Calculated properties

isolated Mo adatom on W(211)
functional: transition-state theory on r²SCAN+rVV10 with PBEsol's prefactor
remark: this method missed its lab check on barriers; the program warned about an electronic state; the slab's magnetism may be an artefact
site-to-site jump frequency per path along the second-easiest direction at 25 °C: 3.4e-35 s⁻¹
site-to-site jump frequency per path along the second-easiest direction at 100 °C: 8.8e-26 s⁻¹
site-to-site jump frequency per path along the second-easiest direction at 250 °C: 4.6e-15 s⁻¹
site-to-site jump frequency per path along the second-easiest direction at 400 °C: 4.1e-09 s⁻¹

single Cu adatom on Cu(110) under 1.5% biaxial tensile strain
functional: transition-state theory on PBEsol with r²SCAN+rVV10's prefactor
remark: not checked against measurements
site-to-site jump frequency per path along the second-easiest direction at 25 °C: 1.3e-10 s⁻¹
site-to-site jump frequency per path along the second-easiest direction at 100 °C: 4.1e-06 s⁻¹
site-to-site jump frequency per path along the second-easiest direction at 250 °C: 0.56 s⁻¹
site-to-site jump frequency per path along the second-easiest direction at 400 °C: 390 s⁻¹